First-principles data

At the HSE06-D3(BJ)//r²SCAN+rVV10 with a CCSD(T) cluster correction level, the reaction H2Se(g) → SeH* + H* (dissociative adsorption) at the two atoms of one dimer (bare Si and bare Si) on otherwise Cl-covered Si(001) with a (2×1) reconstruction (2.36 nm² slab cell) (remark: r2SCAN+rVV10 missed its lab check on barriers) shows an activation barrier (from the adsorbed state) of 0.27 eV, a transition-state energy (relative to the separated reactants) of -0.92 eV and a reverse barrier of 2.00 eV. At the RPBE//r²SCAN+rVV10 level, the etch step (*N)2(*NH)SiF + HF(g) + H2O(g) → (*N)2SiF2···*NH2 + H2O(g) (HF adding across the Si-N back bond (to *NH), with H2O as the proton's relay) on (0001) surface of β-Si<sub>3</sub>N<sub>4</sub> terminated by OH (6.0 nm⁻²) and NH (6.0 nm⁻²) (periodic slab with a lateral area of 1.50 nm²) (remark: r2SCAN+rVV10 missed its lab check on barriers; a higher saddle may lie on the way; a lower path may exist; the surface is metastable, as it has a lower form) shows an activation barrier (from the adsorbed state) of 2.40 eV, a transition-state energy (relative to the separated reactants) of 1.80 eV and a reverse barrier (from the adsorbed products) of 0.90 eV. At the RPBE//r²SCAN+rVV10 level, the reaction Ga(CH3)3(g) → Ga(CH3)2* + CH3* (dissociative adsorption) at two atoms of one trimer (bare As and bare As) on bare GaAs(111)B surface in its (2×2) phase (1.66 nm² slab cell) (remark: r2SCAN+rVV10 missed its lab check on barriers) shows an activation barrier (from the adsorbed state) of 1.23 eV, a transition-state energy (relative to the separated reactants) of 1.50 eV and an overall barrier (largest rise from any state to a later one) of 1.50 eV. At the HSE06-D3(BJ)//r²SCAN+rVV10 level, the reaction O-MoOCl3* + H2O → O-MoOCl2(OH)* + HCl (co-reactant's ligand exchange; following O-H* + MoOCl4 → O-MoOCl3* + HCl; the grafted Mo is bonded to one O of the surface) on hydroxylated α-cristobalite SiO<sub>2</sub>(101) with 4.9 single silanols per nm² (1.63 nm² slab cell) (remark: r2SCAN+rVV10 missed its lab check on barriers) shows an activation barrier (from the adsorbed state) of 0.68 eV, a transition-state energy (relative to the separated reactants) of -0.18 eV, a reverse barrier (from the adsorbed products) of 0.05 eV and an overall barrier (largest rise from any state to a later one, desorption included) of 1.16 eV. According to RPBE//r²SCAN+rVV10, the reaction O-SiMe2(NMe2)* + H2O → O-SiMe2(OH)* + HNMe2 (co-reactant's ligand exchange; following O-H* + SiMe2(NMe2)2 → O-SiMe2(NMe2)* + HNMe2; the grafted Si is bonded to one O of the surface) on α-phase Al<sub>2</sub>O<sub>3</sub>(0001) surface after hydroxylation, with an areal density of bridging OH of 15.3 nm⁻² (1.37 nm² slab cell) (remark: r2SCAN+rVV10 missed its lab check on barriers) has an activation barrier (from the adsorbed state) of 1.80 eV, a transition-state energy (relative to the separated reactants) of 1.56 eV and a reverse barrier (from the adsorbed products) of 2.19 eV. According to ωB97M-V//r²SCAN+rVV10, the reaction Si-H* + AsH3 → Si-AsH2* + H2 on Si<sub>0.5</sub>Ge<sub>0.5</sub>(100)(2×1) at 1 ML H coverage (one H on each dimer atom) (lateral cell area: 1.22 nm²) (remark: r2SCAN+rVV10 missed its lab check on barriers; one random arrangement of the alloy) has an activation barrier (from the adsorbed state) of 2.47 eV and a transition-state energy (relative to the separated reactants) of 2.17 eV. At the optB88-vdW//r²SCAN+rVV10 level, the reaction Mo(cht)(CO)3 → Mo(cht)(CO)2* + CO* (Mo(cht)(CO)3 = tricarbonyl(cycloheptatriene)molybdenum) on clean (111) facet of Cu (lateral cell area: 0.88 nm²) (remark: r2SCAN+rVV10 missed its lab check on barriers; a higher saddle may lie on the way; the adsorbed molecule has a nearly broken bond) shows an activation barrier (from the adsorbed state) of 0.39 eV. According to HSE06-D3(BJ)//r²SCAN+rVV10, the reaction SiHCl(g) + H* → SiH2Cl* (insertion in a surface bond) at a surface C atom on H-covered 4H-SiC(000-1) (0.98 nm² cell) (remark: not checked against measurements) has an activation barrier (from the adsorbed state) of 1.01 eV, a transition-state energy (relative to the separated reactants) of 0.47 eV, a reverse barrier of 3.23 eV and an overall barrier (largest rise from any state to a later one) of 1.01 eV. At the r²SCAN+rVV10 level, the etch step *InF2 + *O + HF(g) + HF(g) → *InF2-F + *O-H + HF(g) (HF splitting its H-F bond over InF2 and O, with a second HF as the proton's relay) on bixbyite In<sub>2</sub>O<sub>3</sub>(111) after fluorination to 3.4 bridging F atoms per nm² (periodic slab with a lateral area of 1.78 nm²) (remark: not checked against measurements; no saddle was found; the barrier from the intact adsorbed state is unknown) shows an activation barrier (from the start of the path) of 0.00 eV and an overall barrier (largest rise from any state to a later one, desorption included) of 0.72 eV. At the r²SCAN+rVV10 level, the reaction Si-CH3 + H2 → Si-H + CH4 of one molecule with one Si-CH3 bond in hydrogenated amorphous silicon carbonitride (SiCN:H) with 39% H (modelled as Si36N22C28H54) (at the bond with the lowest transition state found) (remark: barely checked against measurements; the glass is a bond-switching model; probably about 0.2 eV too low, to judge by coupled cluster on molecules) shows an activation barrier (from the molecule's lowest state beside the bond) of 2.65 eV. At the rev-vdW-DF2//r²SCAN+rVV10 level, the reaction [C4H9S]* + Mo(C6H6)2 → [C4H9S]Mo(C6H6)* + C6H6 at a full inhibitor layer of butanethiol (bound by BuSH → C4H9S* + ½ H2; 5.6 per nm²), less one molecule per cell, on clean (100) surface of TiN (lateral cell area: 1.78 nm²) (remark: not checked against measurements; from a constrained structure, not a true saddle; the reference layer relaxed to a lower form) shows an activation barrier (from the adsorbed state) of 3.75 eV. According to HSE06-D3(BJ)//r²SCAN+rVV10, the reaction O-H* + Hf(NEtMe)4 → O-Hf(NEtMe)3* + HNEtMe (Hf(NEtMe)4 = tetrakis(ethylmethylamido)hafnium) on OH-terminated wz-CoO(0001), 5.7 bridge-bonded OH per nm², a model for cobalt's native oxide (lateral cell area: 1.40 nm²) (remark: r2SCAN+rVV10 missed its lab check on barriers; includes a rearrangement of the surface) has an activation barrier (from the adsorbed state) of 0.18 eV. According to ωB97M-V//r²SCAN+rVV10, the reaction PH3 → PH2* + H* on Ge(100)-(2×1) with H-Ge-Ge-H surface dimers (one H per dimer atom) (lateral cell area: 1.28 nm²) (remark: r2SCAN+rVV10 missed its lab check on barriers) has an activation barrier (from the adsorbed state) of 1.67 eV and a transition-state energy (relative to the separated reactants) of 1.36 eV. According to rev-vdW-DF2//r²SCAN+rVV10, the reaction O-H* + O-Hf(NEtMe)3* → (O)2Hf(NEtMe)2* + HNEtMe (later ligand exchange; following O-H* + Hf(NEtMe)4 → O-Hf(NEtMe)3* + HNEtMe; the grafted Hf is bonded to two O of the surface) on amorphous InGaZnO<sub>4</sub> with a surface OH concentration of 6.9 per nm² (1.16 nm² slab cell) (remark: r2SCAN+rVV10 missed its lab check on barriers; a higher saddle may lie on the way; may be largely strain; one patch of a glass that a learned potential made) has an activation barrier (from the start of the path) of 0.36 eV and a reverse barrier (from the adsorbed products) of 0.30 eV. According to rev-vdW-DF2//r²SCAN+rVV10, the reaction MoO2Cl2 → MoO2Cl2* (between the inhibitors) at a full inhibitor layer of ethanethiol (bound by EtSH → C2H5S* + ½ H2; 5.9 per nm²) on bare Mo(110) (1.54 nm² cell) (remark: not checked against measurements; the adsorbed precursor is ionized, so this holds only at about one per cell; the inhibitors move aside, over an unknown barrier; the top may be a constrained point on the way into the layer) has an activation barrier (from the adsorbed state) of 1.02 eV. At the rev-vdW-DF2 on r²SCAN+rVV10 geometries level, the reaction Si-H + H2S → Si-SH + H2 of one molecule with one Si-H bond in a-SiN:H with 20 at.% H (Si<sub>44</sub>N<sub>62</sub>H<sub>26</sub> model) (mean value for 3 representative bonds) (remark: barely checked against measurements; the glass is a bond-switching model; probably about 0.2 eV too low, to judge by coupled cluster on molecules; at some sites it includes the molecule's move from another atom, where it may react more easily) shows an activation barrier (from the molecule's lowest state beside the bond) of 1.31 eV. According to optB88-vdW//r²SCAN+rVV10, the reaction HfCl4 → HfCl3* + Cl* on ZnO(0001) (wurtzite, hydroxylated, bridging OH 5.6/nm²) (lateral cell area: 1.08 nm²) (remark: r2SCAN+rVV10 missed its lab check on barriers; includes a rearrangement of the surface; the polar slab has an unscreened field) has an activation barrier (from the adsorbed state) of 0.47 eV. According to rev-vdW-DF2//r²SCAN+rVV10, the reaction MoCl4* → MoCl3* + Cl* (further dissociation; following MoCl5 → MoCl4* + Cl*; the grafted Mo is bonded to one Ru of the surface) on unpassivated Ru(0001) surface (1.01 nm² slab cell) (remark: not checked against measurements) has an activation barrier of 0.07 eV.